Simulation summary

At the ωB97M-V//ωB97X-D3(BJ) level, the gas-phase dissociation Sn(allyl)Me3⁻ → SnMe3 + allyl⁻ (remark: not checked against measurements; the ion is at best metastable) shows an energy of dissociation at 0 K of 1.35 eV.

According to r2SCAN meta-GGA, antipolar orthorhombic (Pbca) ZrO₂ doped with 6.25 cat.% Ti (clamped to the polar phase's (111) plane at 0% biaxial strain, in its own lowest orientation, one quasi-random Zr30Ti2O64 cell) (remark: not checked against measurements) has an energy relative to the polar orthorhombic Pca2_1 film of -2.7 meV per formula unit.

According to RPBE//rev-vdW-DF2, H₂* + Br* → HBr* + H* on Mo₃Si (110), Si-terminated surface (remark: not checked against measurements) has a ΔE of reaction with adsorbates at infinite separation of 1.17 eV.

According to ωB97M-V//ωB97X-D3(BJ), the fragmentation pathway [TiCl₂(NH₂)₂]⁺ → TiCl(NH₂)₂ + [Cl]⁺ (gas phase) (remark: not checked against measurements) has an energy of dissociation at 0 K of 7.85 eV.